Computed values

## decomposition of surface-bound SiClCH3 to surface-bound CH3 and SiCl on silicon-terminated Mo5Si3(110)
harmonic transition-state theory on rev-vdW-DF2 results
remark: this method missed its lab check on barriers
lg(k_fwd/s⁻¹) at 200 °C: -3.5
lg(k_fwd/s⁻¹) at 300 °C: -0.7
lg(k_fwd/s⁻¹) at 400 °C: 1.3
log10 of the reverse rate constant in s⁻¹ at 300 °C, per site at unit coverages: 2.3

## sapphire (aluminum(III) oxide), germanium on the aluminum site adjacent to chlorine on the oxygen site (GeAl–ClO), charge -2, atom: Al with 4 O at 1.84 to 2.37 Å, 2.5 Å from the defect
HSE06 ΔSCF on r²SCAN geometries results
remark: such values missed their lab check, which had only other elements; less sure, as charge may have moved towards the hole
Al 2p core-level binding energy shift from the defect-free crystal: -1.53 eV

## tungsten silicide (I4/mmm), scandium diffusion by exchange with a vacancy, on W's site, paired with a vacancy of W
r2SCAN results
transition-state scandium magnetic moment: 0 Bohr magnetons
transition-state relaxation volume: 13.5 Å^3
d_min(Sc-Si) at the TS: 2.48 Å
d_min(Sc-W) at the TS: 2.99 Å

## gas-phase oxidative addition of CH3OH to RhH(CO)3 to form RhH2(CH3O)(CO)3
r²SCAN-D4//ωB97X-D3(BJ) results
remark: the same calculation in ωB97M-V missed its lab check on activation energies
enthalpy barrier at 298 K with respect to the free reactants on the singlet potential energy surface: 124.5 kJ/mol

## reaction Al(N(CH3)2)3* → Al(N(CH3)2)2* + N(CH3)2* on Al/Cu-terminated θ-CuAl2(101)
harmonic transition-state theory on optB88-vdW//rev-vdW-DF2 results
remark: the same calculation in rev-vdW-DF2 missed its lab check on barriers
lg(k_fwd/s⁻¹) at 200 °C: 8.2
lg(k_fwd/s⁻¹) at 300 °C: 9.1
lg(k_fwd/s⁻¹) at 400 °C: 9.7
log10 of the reverse rate constant in s⁻¹ at 300 °C, per site at unit coverages: 10.6
log10 of the reaction probability per incident gas molecule at 300 °C: 0.0

## elemental rhodium (Fm-3m), triangular 15-atom Rh islands on the (111) surface, unreconstructed, one layer high on the crystal's own sites, 6×6 cell, one bounded by A steps (square microfacets) and one by B steps (triangular microfacets)
r²SCAN+rVV10 on rescaled PBEsol geometries results
remark: not checked against measurements; run without spin, though the metal is nearly magnetic; includes the corners and the periodic images
energy difference between A-step and B-step islands (EA − E_B): 715 meV
energy of the A-step island relative to the B-step island, per interatomic spacing along the perimeter: 43.5 meV

## periclase (magnesium monoxide), nickel on the magnesium site (NiMg), net spin 2 μB at charge 0 and 1 μB at charge -1
DD-r²SCAN results
remark: such values missed their lab check
relaxation energy in charge state 0, from the equilibrium geometry of charge state -1: 1.46 eV
Huang–Rhys factor on the q = 0 potential energy surface, starting from the q = -1 structure: 20
effective vibrational quantum ħΩ at charge 0 along the generalized coordinate Q between charge states 0 and -1: 68 meV
relaxation energy in charge state -1, from the equilibrium geometry of charge state 0: 1.49 eV
Huang–Rhys factor on the q = -1 potential energy surface, starting from the q = 0 structure: 20
effective vibrational quantum ħΩ at charge -1 along the generalized coordinate Q between charge states 0 and -1: 68 meV

## α-cristobalite SiO2(101) surface with 4.9 single silanol groups/nm², reaction O-AlMe2* + Me2NNH2 → O-AlMe(NHNMe2)* + CH4 (co-reactant's ligand exchange; following O-H* + AlMe3 → O-AlMe2* + CH4; the grafted Al is bonded to one O and one OH of the surface), 1.63 nm² cell
transition-state theory on HSE06-D3(BJ)//r²SCAN+rVV10 with a ωB97M-V cluster correction results
remark: r2SCAN+rVV10 missed its lab check on barriers
log10 surface reaction rate constant (s⁻¹, from the adsorbed state, 100 °C): -0.1
log10 surface reaction rate constant (s⁻¹, from the adsorbed state, 200 °C): 2.4
log10 surface reaction rate constant (s⁻¹, from the adsorbed state, 300 °C): 4.0
log10 surface reaction rate constant (s⁻¹, from the adsorbed state, 400 °C): 5.2

## splitting of SiH3CH3* into CH3* and SiH3* on the silicon-terminated (10-12) face of TaSi2 already carrying 15.7 adsorbed fluorine atoms per square nanometer, 1.53 nm² cell
harmonic transition-state theory on rev-vdW-DF2 results
remark: this method missed its lab check on clean surfaces' barriers; the surface itself rearranges; the layer rearranges into a lower form than its reference; the layer has a lower arrangement that the search missed; the barrier may be too high, as the path starts above the reactants' lowest state; counts from the reactant's rearranged layer; the top may be too high, as its layer is in a higher form than the reactant's; the search may have missed a lower arrangement of the layer; may include a further rebuilding of the surface
lg(k_fwd/s⁻¹) at 200 °C: -5.6
lg(k_fwd/s⁻¹) at 300 °C: -2.5
lg(k_fwd/s⁻¹) at 400 °C: -0.4

## baddeleyite-type hafnium(IV) oxide, niobium on the hafnium site adjacent to lanthanum on the hafnium site (NbHf–LaHf), charge +2, spin 1, about C1 symmetry, nucleus: O with 3 Hf at 2.13 to 2.16 Å, 1 O at 2.36 Å and 1 La at 2.37 Å, 2.36 Å from the atom with the most spin
r²SCAN on HSE06 geometries results
integrated spin magnetization in the atom's Voronoi volume: 0.072 electrons

## Mn_3 cluster on the clean InP(110) surface
r²SCAN+rVV10 results
remark: this method missed its lab check; reactions weren't searched for, so a lower one may exist
energy of the surface-bond-breaking configuration relative to the lowest-energy intact configuration: -0.79 eV

## hafnium(IV) carbide (Fm-3m), gold diffusion by exchange with a vacancy, on C's site, paired with a vacancy of C
r2SCAN results
magnetic moment of the gold atom in the minimum-energy configuration: 0 Bohr magnetons
ground-state relaxation volume: 18.4 Å^3
shortest Au-Hf distance in the lowest-energy state: 2.57 Å
shortest Au-C distance in the lowest-energy state: 3.28 Å

## In-site-doped InSb (F-43m) with 9.0×10²⁰ Sn atoms per cm³ (6.25% of that sublattice), periodic array of neutral dopants, at the undoped r2SCAN+rVV10 lattice, no spin-orbit coupling
LAK on r²SCAN geometries results
remark: the same calculation in HSE06 missed its lab check
theoretical Eg(doped) − Eg(undoped), taken between host-like band edges: -0.119 eV

## the reaction TiCpCl3* → Ti(cyclo[CCHCHCHCH])Cl3* + H* on Al-terminated Al3Ti(110) precovered with 17.1 Al per nm², 1.4 nm² cell
rev-vdW-DF2 results
remark: the surface itself rearranges; the barrier may be too low, as DFT didn't follow the whole path; DFT didn't follow the whole path
r(C···H) of the scissile bond in the transition structure: 1.36 Å
abs(ν_imag) at the TS, rigid slab: 604 1/cm
net QTAIM charge on the adsorbate in the transition state: -1.63 e

## cubic yttrium sesquioxide (Ia-3), zirconium on the yttrium site adjacent to zirconium on the yttrium site (ZrY–ZrY), in its lowest form at each charge
HSE06 results
remark: the supercell may bias an open shell's anisotropy; not checked against measurements
lowest (most negative or least positive) strain derivative of the formation energy among defect orientations, (001) biaxial tension, charge state -1, Fermi level at the valence band maximum: 42 meV/%
largest (most positive) strain derivative of the formation energy among defect orientations, (001) biaxial tension, charge state -1, Fermi level at the valence band maximum: 62 meV/%
lowest slope of formation energy vs. tensile strain among defect orientations, uniaxial stress along [110], charge -1, Fermi level at the valence band maximum: -17 meV/%
max. dE_f/dε over orientations (uniaxial stress ∥ [110], tensile ε > 0, q = -1, EF = E_VBM): 52 meV/%

## reaction Ir(CH2CHCHCH2)(Cp)* → Ir(CH2CHCCH2)(Cp)* + H* on Ir(211) precovered with 1.6 (Cp) per nm², 1.82 nm² cell
harmonic transition-state theory on r²SCAN+rVV10//rev-vdW-DF2 results
remark: the same calculation in rev-vdW-DF2 missed its lab check on clean surfaces' barriers; may be too fast, as any rise to the separated fragments isn't counted
lg(k_fwd/s⁻¹) at 200 °C: 3.9
lg(k_fwd/s⁻¹) at 300 °C: 5.5
lg(k_fwd/s⁻¹) at 400 °C: 6.6
log10 of the reactive sticking probability at 300 °C, assuming no blocking by the layer: 0.0

## a-SiO2/a-InGaZnO4 stack (model 2), O atom (bonded to 1 H at 0.98 Å, 1 In at 2.06 Å and 1 Ga at 2.12 Å; bonded to the added H; 1.6 Å into the amorphous InGaZnO4 from the interface) at a Ga vacancy with added H (charge +2; spin moment 2 μB; 2.2 Å into the amorphous InGaZnO4 from the interface) in a stack
HSE06 ΔSCF results
remark: atoms' shifts narrowly missed their lab check; one small model of the interface; the mean of any spin-split line; includes a wider rearrangement of the stack; atoms move off their sites
O 1s chemical shift from the average binding energy in the bulk-like region of the amorphous InGaZnO4 in the absence of the defect: 2.27 eV

## c-diindium trioxide, missing indium atom adjacent to magnesium on the indium site (VIn–MgIn), on the In site with 6 O neighbours at a mean 2.18 Å and the In site with 6 O neighbours at a mean 2.19 Å, net spin 4 μB at charge +2 and 3 μB at charge +1
r2SCAN results
remark: the same atoms are lower as another defect; one charge would lose its carrier to a band; the host also self-traps holes; such energies were too low in their lab check
vertical hole photoionization energy of the defect in charge state +2: 0.25 eV

## hexagonal gallium mononitride, cadmium on the gallium site adjacent to cadmium on the gallium site (CdGa–CdGa), in its lowest form at each charge
DD-r²SCAN results
remark: not checked against measurements
Ω_rel at q = 0: 16.8 Å^3
strain derivative of the formation energy in charge state 0 under tensile biaxial strain in the (001) plane: -338 meV/%
dE_f/dε for uniaxial stress ∥ [100] (ε > 0 in tension, q = 0, min. over orientations): -128 meV/%
strain derivative of the defect formation energy for uniaxial stress along [100] (tensile strain positive), charge state 0, maximum over defect orientations: -85 meV/%

## an O dangling bond (backed by two Hf) with added H near the interface of amorphous HfO2 on monolayer MoS2, 1.2 Å into the amorphous HfO2 from interface 2
HSE06+D3(BJ) results
remark: one site in one model; a lower structure may be missing; not checked against measurements
reaction energy for passivation exchanging atoms with gas-phase H2, Fermi level at mid-gap of monolayer MoS2, exothermic negative: -2.03 eV

## one Cr atom on free-standing pristine graphene, at 2% biaxial tension, where it lands
r²SCAN+rVV10 results
QTAIM charge of Cr: 0.33 e
shortest Cr-C distance: 2.39 Å

## Si0.5Ge0.5(100) with OH bonded to each dimer's Si and H bonded to its Ge, alternating from side to side along the dimer row, band of the Si-O stretch of O bonded to Hf and Si (mixed with the symmetric N-C stretch of CH3 bonded to N; Hf-O stretch of O bonded to Hf and Si; one mode per cell) at the reacting site after the step O-H* + Hf(NMe2)4 → O-Hf(NMe2)3* + HNMe2, 1.2 nm² cell
rev-vdW-DF2 results
remark: one random arrangement of the alloy; the product may have lower forms
ω_harm: 980 1/cm

## gas-phase reaction Al(CH3CH(CH3)O)(CH3)2 + Si(OH)2(OSiH3)2 → Al(OSi(OH)(OSiH3)2)(CH3)2 + CH3CH(CH3)OH, second reactant: a molecular model of a geminal silanol; surface modeled: silica
PW6B95-D3(BJ)//ωB97X-D3(BJ) results
remark: not checked against measurements; the pair has a much lower bound form, so the molecule may stay on the site instead; the new group bends back onto the metal, which a surface may not allow
ΔH of reaction at 298 K: -44.5 kJ/mol

## lone Pt atom adsorbed on H-covered Si(100)-2×1 (two H per dimer, one on each Si atom)
HSE06+D3(BJ)//r²SCAN+rVV10 results
remark: the same calculation in r2SCAN+rVV10 missed its lab check on metal adatoms; the adatom is metastable, as it's lower once it enters or rearranges the surface
ΔE_ads from the free atom (negative = exothermic): -4.691 eV

## gas-phase dissociation Cr(CO)4(NMe3) → Cr(CO)3(NMe3) + CO
PBE0-D3(BJ)//ωB97X-D3(BJ) results
remark: not checked against measurements
D_0: 1.52 eV

## CH3CH2O adsorbed on the (110) face of molybdenum with an existing adlayer of 2.3 EtCp/nm², 1.75 nm² cell
rev-vdW-DF2 results
remark: this method missed its lab check on clean surfaces
formation energy taking CH4(g), H2O(g) and H2(g) as reference states: 0.15 eV

## supported Ta_2 cluster on bare β-phase Si3N4(0001), lowest form found, unreacted with the surface
r²SCAN+rVV10 results
remark: this method missed its lab check; the intact adatom is only metastable; the surface is metastable, as it has a lower form; the flat form isn't level
Eb/n relative to isolated adatoms (positive = attractive): -0.70 eV
E_(N−1) + E1 − EN (adsorbed clusters and isolated adatom): -1.40 eV

## a single Zn adatom on Al(111)
RPBE results
remark: the same calculation in r2SCAN+rVV10 missed its lab check on metal adatoms
ΔE_ads from the free atom (negative = exothermic): -0.420 eV

## vanadium(III) nitride (P-6m2), dissolved Os, rich limits set by the pure elements or spontaneous vacancies, ignoring other compounds
optB86b-vdW on r²SCAN geometries results
remark: the same calculation in r2SCAN missed its lab check; this route is in doubt
equilibrium activation energy Q for diffusion via N vacancies in the V-rich limit, measured from its lowest-energy site: 7.55 eV
activation energy for N-vacancy-mediated diffusion at equilibrium under N-rich conditions, referenced to the most stable site: 15.76 eV

## elemental ruthenium (P6_3/mmc), ordered alloy with Cu on 1 of 16 Ru sites, neutral Ru15Cu cell of symmetry P-6m2
RPBE results
lattice constant a_avg expressed for the parent unit cell: 2.731 Å
mean cell parameter c, normalised to the host cell: 4.307 Å

## amorphous gallium zinc oxide with an atomic Ga:Zn ratio of 1:5, O atom (bonded to 2 Ga and 2 Zn; to 1 Ga and 2 Zn without the defect; 3.11 Å from the defect) at an O vacancy with one H 2.8 Å away (charge -1; as H on metal; the missing O was bonded to 1 Ga and 2 Zn; the metals nearest to the vacant site are Zn at 1.5 Å, Ga at 1.6 Å, Zn at 1.9 Å, Zn at 3.2 Å and Zn at 3.5 Å)
HSE06 on r²SCAN geometries results
remark: such values missed their lab check; a learned potential made the glass; metals trap two of the electrons, and in HSE06 such forms are almost never as stable as charge +1
C_Q(¹⁷O): 2.22 MHz

## O-site Cl in amorphous Ga-Zn mixed oxide ([Ga]:[Zn] = 1:2)
HSE06 results
remark: a learned potential made the glass; not checked against measurements; a lower hop is often missed; one hop doesn't show how mobile it is
standard deviation across sites of the lowest single-hop activation energy of Cl, charge +1: 0.50 eV